Calculations on As2Te2S (R-3m) with a model fitted to full electron-phonon transport (PBEsol, on bands fitted to HSE06's, with spin-orbit coupling) yield a best power factor with electrons, as a mean over directions, by a model fitted to full matrix elements of 10 μW/(cm K²). Calculations on Zn2AlPSe2 (Cmc21) (carriers: electrons) with a model fitted to full electron-phonon transport (PBEsol, on bands fitted to HSE06's) yield a best power factor with electrons, as a mean over directions, by a model fitted to full matrix elements of 6.3 μW/(cm K²). With a model fitted to full electron-phonon transport (PBEsol, on bands fitted to HSE06's), we obtain for GaAs (carriers: electrons) a best power factor with electrons, as a mean over directions, by a model fitted to full matrix elements of 29 μW/(cm K²). With a model fitted to full electron-phonon transport (PBEsol, on bands fitted to HSE06's), we obtain for SnSe2 (R-3m) (carriers: electrons) a best power factor with electrons, as a mean over directions, by a model fitted to full matrix elements of 11 μW/(cm K²). With a model fitted to full electron-phonon transport (PBEsol, on bands fitted to HSE06's), we obtain for YInN2 (R-3m) (carriers: electrons) a best power factor with electrons, as a mean over directions, by a model fitted to full matrix elements of 9.9 μW/(cm K²). With a model fitted to full electron-phonon transport (PBEsol, on bands fitted to HSE06's), we obtain for MgBiSbO6 (P42nm) (carriers: electrons) a best power factor with electrons, as a mean over directions, by a model fitted to full matrix elements of 5.0 μW/(cm K²). With a model fitted to full electron-phonon transport (PBEsol, on bands fitted to HSE06's, with spin-orbit coupling), we obtain for BiLuO3 (R-3) (carriers: electrons) a best power factor with electrons, as a mean over directions, by a model fitted to full matrix elements of 2.9 μW/(cm K²). Calculations on CaSnO3 (R-3) (carriers: electrons) with a model fitted to full electron-phonon transport (PBEsol, on bands fitted to HSE06's) yield a best power factor with electrons, as a mean over directions, by a model fitted to full matrix elements of 3.8 μW/(cm K²). With a model fitted to full electron-phonon transport (PBEsol, on bands fitted to HSE06's, with spin-orbit coupling), we obtain for zinc-blende BSb (carriers: electrons) a best power factor with electrons, as a mean over directions, by a model fitted to full matrix elements of 64 μW/(cm K²). Calculations on GeSi7C8 (P-4m2) (carriers: electrons) with a model fitted to full electron-phonon transport (PBEsol, on bands fitted to HSE06's) yield a best power factor with electrons, as a mean over directions, by a model fitted to full matrix elements of 110 μW/(cm K²). With a model fitted to full electron-phonon transport (PBEsol, on bands fitted to HSE06's), we obtain for α-PbO2-type SnO2 (Pbcn) (carriers: electrons) a best power factor with electrons, as a mean over directions, by a model fitted to full matrix elements of 4.5 μW/(cm K²). Calculations on SnIn2ZnP4 (I-42m) with a model fitted to full electron-phonon transport (PBEsol, on bands fitted to HSE06's) yield a best power factor with electrons, as a mean over directions, by a model fitted to full matrix elements of 17 μW/(cm K²). Calculations on α-PbO2-type GeO2 (Pbcn) (carriers: electrons) with a model fitted to full electron-phonon transport (PBEsol, on bands fitted to HSE06's) yield a best power factor with electrons, as a mean over directions, by a model fitted to full matrix elements of 7.2 μW/(cm K²). Calculations on SbAs (P213) (carriers: electrons) with a model fitted to full electron-phonon transport (PBEsol, on bands fitted to HSE06's, with spin-orbit coupling) (remark: not converged) yield a best power factor with electrons, as a mean over directions, by a model fitted to full matrix elements of 29 μW/(cm K²). Calculations on AlZn2AsSe2 (Cmc21) (carriers: electrons) with a model fitted to full electron-phonon transport (PBEsol, on bands fitted to HSE06's) yield a best power factor with electrons, as a mean over directions, by a model fitted to full matrix elements of 6.8 μW/(cm K²). Calculations on HgZn2BeSe4 (I-42m) (carriers: electrons) with a model fitted to full electron-phonon transport (PBEsol, on bands fitted to HSE06's) yield a best power factor with electrons, as a mean over directions, by a model fitted to full matrix elements of 5.5 μW/(cm K²). With a model fitted to full electron-phonon transport (PBEsol, on bands fitted to HSE06's), we obtain for Ag3YSe3 (R-3) (carriers: electrons) a best power factor with electrons, as a mean over directions, by a model fitted to full matrix elements of 4.9 μW/(cm K²). Calculations on HgBeTe2 (I-42d) (carriers: electrons) with a model fitted to full electron-phonon transport (PBEsol, on bands fitted to HSE06's, with spin-orbit coupling) yield a best power factor with electrons, as a mean over directions, by a model fitted to full matrix elements of 11 μW/(cm K²).